Compound  Symmetry  System  Functional  Calculated energy band gap [eV]
W-Ni compound WNi4  I4/m, tetragonal  biaxially strained by +3% in the (110) plane, cell otherwise fixed  AM05  0.00
Hf-Nb-Pt compound HfNb3Pt8  Immm, orthorhombic  -  LAK  0.00
GeZrO3  Pm-3m, cubic  -  HSEsol  2.47
C8H12N4  P-1, triclinic  -  SCAN0  5.86
cesium potassium lead chloride Cs2KPb2Cl8  P-1, triclinic  -  GGA-PBEsol  0.00
Hf-Pd-Au compound HfPdAu6  C2/m, monoclinic  C2/m ordered phase, 83% dissimilar pairs  HSE  0.00
FeS2I  C2/m, monoclinic  +4.5% equibiaxial strain in (001)  GGA-PBEsol  0.00
zirconium tin sulfide ZrSn2S6  P-31m, trigonal  P-31m ordered phase, 33% dissimilar pairs  HSE06+D3  1.51
AgTeS2  Pmn21, orthorhombic  +1% equibiaxial strain in (010)  HISS+SOC  0.00
cobalt aluminum germanide CoAl6Ge2  P-6, hexagonal  ε_[11-20] = -4.5%, uniaxial  HSE  0.00
germanium carbide (GeC)  R3m, rhombohedral  keeping the SiC lattice  HSE  2.72
yttrium palladium zinc silicide Y2Pd3ZnSi4  P-4m2, tetragonal  +1% equibiaxial strain in (001)  r²SCAN+D3(BJ)  0.00